| compound | space group | system | method | remark | energy of substitution [eV] |
|---|---|---|---|---|---|
| Ag2Al | P2/m | Mg substituting for Ag (next to 10 Ag and 2 Al), 1 in 16 | OFR2 | doubtful: it includes the strain energy of another functional's geometry | -0.32 |
| L10 MnAl | - | Cr at the Al position, 1 in 16 | r²SCAN+rVV10 | doubtful | 0.74 |
| KN2O2SF5 | P2_1/m | P at the N position (2-fold site), 1 in 8 | DFT (LDA) | - | 0.58 |
| PtAu3 | P-6m2 | Co at the Pt position, 1 in 9 | SevenNet-l3i5 (machine-learned potential) | - | 0.73 |
| Pt2CuAl | I4/mmm | Ga at the Al position, 1 in 8 | hybrid DFT (HSE06) | - | 0.87 |
| ZrAuAl2 | P4/mmm | Li at the Au position, 1 in 8 | DFT (r2SCAN) | - | 1.04 |
| A15 Nb3Si | - | Pd at the Nb position, 1 in 24 | vdW-DF3-opt1 | doubtful: it includes the strain energy of another functional's geometry | -0.66 |
| monoclinic LaTaO4 | P2_1/c | S at the O position (site 4 of 4), 1 in 16 | SevenNet-l3i5 (machine-learned potential) | - | 3.51 |
| FeCuGe4 | Fmmm | Mo substituting for Fe, 1 in 4 | DFT (r2SCAN) | - | 0.20 |
| MgMnHfSe4 | Imma | In substituting for Mn, 1 in 4 | hybrid DFT (HSE06) | doubtful: it includes the strain energy of another functional's geometry | 1.41 |
| BaPt2Zn4 | P4_2/mnm | Ir at the Pt position, 1 in 8 | DFT (r2SCAN) | - | 1.13 |
| Sc6TeO12 | R-3 | Pb at the Sc position, 1 in 12 | MACE-MPA-0 (machine-learned potential) | - | 7.20 |